DFT results

At the PBEsol ΔSCF on r²SCAN+rVV10 geometries level, a C atom (in C4H11O3Si; bonded to 2 H, O and C; one of 2 alike) of the adsorbed product of the step O-Si(OEt)3* + H2O → O-Si(OH)(OEt)2* + EtOH (earlier: Si(OEt)4 binds at O-H and loses OEt as EtOH) on hydroxylated α-cristobalite SiO2(101) (single silanols, 4.9 OH/nm²) (coverage 0.61 per nm²) (remark: its lab check passed, but had no case like this; the product may have lower forms) shows a C 1s binding energy (referenced to the vacuum level of the adsorbate-free surface, calibrated to one measured line) of 292.12 eV.